Compound; Space group; System; Theory; Remark; Result
Zr2SiGeO8; I-4m2; +2% biaxial strain in the (110) plane; r2SCAN meta-GGA; without LO-TO splitting; highest zone-center phonon frequency 944 cm⁻¹
ordered Cs0.5Rb0.5GeF3; Pm, #6; -; r2SCAN meta-GGA; -; volume 21.3 Å³ per atom
silver aluminium oxide; I-42d, #122; -; HISS; -; lowest optical phonon at the zone centre (negative if imaginary) 70.33 cm⁻¹
Ba2SiGeO6; P21; -; DFT (PBEsol); -; volume 16.3 Å³ per atom